First-principles data

In2GaAlN4 in Imm2, +1% (001) biaxial strain by GFN1-xTB (tight binding) => volume 15.2 Å³ per atom
AlB2P2Sb in P3m1 by RPA@r²SCAN => energy of formation -0.12 eV per atom